First-principles data

crystal & space group & system & functional & result & experimental value \\
\hline
HoB2 & P6/mmm, #191 & biaxially strained by +2% in the (0001) plane & GGA-PBE & cell length a 3.328 Å; c 3.826 Å; volumetric mass density 8.440 g/cm³; average nearest-neighbor distance ⟨d_NN⟩ 2.185 Å; minimum first-shell distance around B 1.922 Å; largest B–ligand distance in the first coordination shell 1.922 Å & unstrained HoB2 (AlB2 type, P6/mmm): a = 3.281, c = 3.813 Å (polycrystal, X-ray diffraction); unstrained HoB2 (hexagonal, P6/mmm): density = 8.72 g/cm³ \\
Mg4Ir10CoNiB4 & P4/m & -1.2% biaxial strain in the (001) plane & GGA-PBEsol & near-Fermi-level density of states (DOS, window half-width ≈ 0.4 eV) 0.596 states/eV per atom; spin polarisation near the Fermi level -11.46 %; largest local spin magnetic moment μ_spin 1.724 Bohr magnetons; strain-induced change in total energy 5.282 meV atom⁻¹; average of the two in-plane principal stresses (tension taken as positive) -5.701 GPa & - \\
SnO2 & P3_221, #154 & - & r²SCAN & energy relative to the rutile phase 420.7 meV atom⁻¹ & - \\
NbBGe2 & R3m, #160 & pressure: 20 GPa & GGA-PBE & near-Fermi-level density of states (DOS, window half-width ≈ 0.2 eV) 0.314 states/eV per atom; average Fermi velocity 6.690 10⁵ m/s & - \\